First-principles data

| Compound | Symmetry | System | Functional | Result |
|---|---|---|---|---|
| LiCuZn6 | Pmm2 | - | r2SCAN | absorption cross section per particle volume (C_abs/V) for a small sphere immersed in water, 400 to 700 nm 9.6 μm²/μm³; absorption cross section per particle volume (C_abs/V) for a small sphere immersed in water, 700 to 1350 nm 4.5 μm²/μm³ |
| YCoIn4 | Cmcm | - | r2SCAN | DOS at E_F 0.36 per eV per atom |
| Sr2BiAmO6 | P21/c | - | r2SCAN | average Sr Bader charge 1.62 e; average Bi Bader charge 1.98 e; average Am Bader charge 2.36 e; average O Bader charge -1.27 e |
| K2Mo2O5(SeO3)2 | Pnma | - | r2SCAN | CBM effective mass 5.80 mₑ |
| PdPt2In4 | R-3m | - | r2SCAN | DOS at E_F 0.45 per eV per atom |
| Ba4CdRu3O12 | C2/m | - | r2SCAN | CBM effective mass 16.00 mₑ |
| CaLa2GaN | P4/mmm | - | r2SCAN+rVV10 | unscreened Drude ħω_p 1.94 eV; smallest principal Drude plasma energy ħω_p 1.88 eV; lowest-energy plasmon 11.13 eV; absorptance averaged over the solar spectrum in the opaque limit 54 %; fraction of daylight transmitted by a 10-nm-thick film 29 %; width of the photon-energy range with hyperbolic dispersion 0.00 eV |
| Ba2LaUO6 | I4/m | - | r2SCAN+U shifted to the HSE06 gap | absorption threshold for vertical transitions at α = 1 μm⁻¹ 5.36 eV; theoretical absorption onset relative to the band gap 1.42 eV; absorption threshold for vertical transitions at α = 10 μm⁻¹ 5.75 eV; coefficient of direct absorption for 589 nm light 0.00 per μm; photovoltaic efficiency limit of a 0.5 μm film from direct optical transitions 0.0 % |
| MnTiSb2O8 | Cmmm | - | r2SCAN+U | Curie–Weiss θ -35 K |
| RbF·2H2O | Pmc21 | - | HSE06 | theoretical band gap 7.09 eV |
| LiGdAuIn | F-43m | - | r2SCAN | Gd–Au nearest-neighbor distance 2.98 angstrom; Li–Gd nearest-neighbor distance 2.98 angstrom; Li–In nearest-neighbor distance 2.98 angstrom |
| RaSb | P-62m | Mössbauer signal from 121Sb nuclei | r2SCAN+rVV10 | mean IS (vs. InSb) 0.40 mm/s |